{"compound": "amorphous HfO2 with 6.7×10¹⁴ OH/cm²", "system": "reaction O-H* + Hf(OtBu)4 → O-Hf(OtBu)3* + tBuOH (Hf(OtBu)4 = tetrakis(tert-butoxo)hafnium) at a full inhibitor layer of trimethoxy(propyl)silane (bound by Si(nPr)(OMe)3 + H* → SiC5H13O2* + CH4O; 2.5 per nm²), less one molecule per cell,, supercell area 1.19 nm², p_gas = 10 Pa", "method": "transition-state theory on HSE06-D3(BJ)//r2SCAN+rVV10", "remark": "not checked against measurements; crowded by its periodic images; from a constrained structure, not a true saddle; one patch of a glass that a learned potential made; the top may be a constrained point on the way into the layer; with estimated vibrations", "log10 of the net rate per site in s⁻¹ at 150 °C, ignoring competing reactions": -9.8, "log10 of the net rate per site in s⁻¹ at 250 °C, ignoring competing reactions": -9.5, "log10 of the net rate per site in s⁻¹ at 350 °C, ignoring competing reactions": -9.3}
{"compound": "bare W(110) slab", "system": "reaction [C4H3N]H* + Hf(NMe2)4 → [C4H3N]Hf(NMe2)3* + HNMe2 (Hf(NMe2)4 = tetrakis(dimethylamido)hafnium) at a full inhibitor layer of pyrrole (bound by pyrrole → C4H4N* + ½ H2; 4.7 per nm²), supercell area 1.48 nm², p_gas = 10 Pa", "method": "transition-state theory on r2SCAN+rVV10", "remark": "not checked against measurements; an unconfirmed saddle; with estimated vibrations", "log10 of the net rate per site in s⁻¹ at 150 °C, ignoring competing reactions": -6.9, "log10 of the net rate per site in s⁻¹ at 250 °C, ignoring competing reactions": -6.9, "log10 of the net rate per site in s⁻¹ at 350 °C, ignoring competing reactions": -6.8}